r²SCAN run on AcB6 [P-6m2] (remark: the magnetic order is undecided) finished: magnetic moment = 0.05 μB per atom
r²SCAN run on Sc3ZrC2 [R-3m] finished: magnetic moment = 0.00 μB per atom